Simulation summary

Compound & Space group & System & Method & WF [eV] \\
\hline
Pt3Ni4 & Immm & (010) surface, 7.1 Å film & r²SCAN & 5.06 \\